Calculations on TaW₂CN₂ (P3m1, trigonal) (at 2 gigapascals) with r²SCAN (remark: doubtful) yield a c of 18.20 Å.
With GGA-PBEsol, we obtain for RuCoNiSi6 (P3m1) (+1% biaxial strain in the (10-10) plane) a c of 9.695 Å, a ρ_calc of 5.304 g/cm³, a mean distance to the closest neighbouring atom of 2.314 Å, a minimum first-shell distance around Si of 2.268 Å, a distance from Si to its farthest first-shell neighbor of 3.008 Å and a strain component in the direction normal to (101̄0) of -1.220 %.
Calculations on barium mercury copper oxide (Ba₂HgCuO₄) (P4/mmm, tetragonal) (biaxial ε∥ = +2.4%, (100) plane) with GGA-PBEsol yield a c of 9.857 Å, a ρ_calc of 6.714 g/cm³, a mean distance to the closest neighbouring atom of 2.152 Å, a minimum first-shell distance around Hg of 2.000 Å, a distance from Hg to its farthest first-shell neighbor of 2.000 Å and a strain component in the direction normal to (100) of -1.438 %. When unstrained Ba2HgCuO4 (Hg-1201, P4/mmm) is measured, a = 3.88, c = 9.53 Å (X-ray powder diffraction).
With r²SCAN, we obtain for barium tin titanium oxide (Ba₃Sn₂TiO₉) (P4/mmm, tetragonal) (biaxial ε∥ = -1.6%, (100) plane) a c of 12.05 Å, a ρ_calc of 6.946 g/cm³, a mean distance to the closest neighbouring atom of 2.170 Å, a minimum first-shell distance around Sn of 2.015 Å, a distance from Sn to its farthest first-shell neighbor of 2.070 Å and a strain component in the direction normal to (100) of 1.104 %.
With GGA-PBEsol, we obtain for intermetallic MnFePtNi₅ (P4/mmm, tetragonal) (biaxial ε∥ = -1%, (100) plane) a c of 7.041 Å, a ρ_calc of 10.94 g/cm³, a mean distance to the closest neighbouring atom of 2.485 Å, a minimum first-shell distance around Ni of 2.464 Å, a distance from Ni to its farthest first-shell neighbor of 2.568 Å and a strain component in the direction normal to (100) of 1.135 %.
With GGA-PBE, we obtain for tungsten iridium oxide (WIrO₆) (P4/mmm, tetragonal) (biaxial ε∥ = -0.5%, (100) plane) a c of 3.771 Å, a ρ_calc of 7.227 g/cm³, a mean distance to the closest neighbouring atom of 1.890 Å, a minimum first-shell distance around Ir of 1.885 Å, a distance from Ir to its farthest first-shell neighbor of 1.895 Å and a strain component in the direction normal to (100) of 0.396 %.
Calculations on 2H-WTe2 (P63/mmc) with rev-vdW-DF2 (remark: doubtful) yield a c of 14.11 Å.
Calculations on Sn2CO6 (C2) with GGA-PBE (remark: doubtful) yield a c of 5.946 Å.
With GGA-PBEsol, we obtain for intermetallic Fe₂CoPd₅ (P4/mmm, tetragonal) (biaxial ε∥ = -1.5%, (100) plane) a c of 3.699 Å, a ρ_calc of 11.02 g/cm³, a mean distance to the closest neighbouring atom of 2.616 Å, a minimum first-shell distance around Co of 2.621 Å, a distance from Co to its farthest first-shell neighbor of 2.714 Å and a strain component in the direction normal to (100) of 1.356 %.
Calculations on wurtzite zinc(II) selenide (P6₃mc, hexagonal) (biaxial ε∥ = -2.4%, (101̄0) plane) with GGA-PBE yield a c of 6.492 Å, a ρ_calc of 5.222 g/cm³, a mean distance to the closest neighbouring atom of 2.454 Å, a minimum first-shell distance around Se of 2.454 Å, a distance from Se to its farthest first-shell neighbor of 2.478 Å and a strain component in the direction normal to (101̄0) of 1.992 %. As measured, unstrained ZnSe (wurtzite, P63mc) has a = 3.996, c = 6.55 Å and a density of 5.26 g/cm³ (300 K).
Calculations on intermetallic AgCuSn₂ (P3̄m1, trigonal) with GGA-PBEsol (remark: doubtful) yield a c of 15.85 Å.
Calculations on cadmium zinc oxide (CdZnO₂) (R3m, rhombohedral) (biaxial ε∥ = +3%, (101̄0) plane) with GGA-PBE yield a c of 17.69 Å, a ρ_calc of 5.889 g/cm³, a mean distance to the closest neighbouring atom of 2.056 Å, a minimum first-shell distance around Zn of 1.985 Å, a distance from Zn to its farthest first-shell neighbor of 2.090 Å and a strain component in the direction normal to (101̄0) of -3.617 %.
Calculations on hcp Ru (P63/mmc) (-1.5% biaxial strain in the (10-10) plane) with GGA-PBE yield a c of 4.231 Å, a ρ_calc of 12.45 g/cm³, a mean distance to the closest neighbouring atom of 2.630 Å, a minimum first-shell distance around Ru of 2.630 Å, a distance from Ru to its farthest first-shell neighbor of 2.730 Å and a strain component in the direction normal to (101̄0) of 1.021 %. In experiments on unstrained Ru (P63/mmc), a = 2.706, c = 4.281 Å (single crystal, 293 K, X-ray diffraction). In experiments on unstrained Ru (hexagonal, P63/mmc), the density is 12.3 g/cm³ (298 K).
Calculations on gold copper germanide (AuCuGe₂) (P3̄m1, trigonal) (biaxial ε∥ = -1%, (101̄0) plane) with GGA-PBE yield a c of 5.214 Å, a ρ_calc of 9.454 g/cm³, a mean distance to the closest neighbouring atom of 2.570 Å, a minimum first-shell distance around Ge of 2.557 Å, a distance from Ge to its farthest first-shell neighbor of 2.730 Å and a strain component in the direction normal to (101̄0) of 1.358 %.
Calculations on CsRbPb₂Sn₂O₇ (P3, trigonal) (+1% uniaxial deformation along [11̄00]) with GGA-PBEsol (remark: doubtful: the cells may differ in a second way, such as a distortion that only some of them made, so their differences needn't come from the stated change) yield a c of 8.617 Å, a ρ_calc of 5.701 g/cm³, a mean distance to the closest neighbouring atom of 2.153 Å, a minimum first-shell distance around Sn of 1.952 Å, a distance from Sn to its farthest first-shell neighbor of 1.977 Å and an avg. transverse strain εT of -0.623 %.
With GGA-PBE, we obtain for 10H-zinc sulphide (P6₃mc, hexagonal) (biaxial ε∥ = +3%, (101̄0) plane) a c of 32.40 Å, a ρ_calc of 3.861 g/cm³, a mean distance to the closest neighbouring atom of 2.367 Å, a minimum first-shell distance around Zn of 2.367 Å, a distance from Zn to its farthest first-shell neighbor of 2.409 Å and a strain component in the direction normal to (101̄0) of -2.199 %. Experiment gives unstrained ZnS (hexagonal, P63mc) a density of 4.087 g/cm³ (298 K). Experiment gives unstrained ZnS (wurtzite 10H, P63mc) a = 3.824, c = 31.2 Å.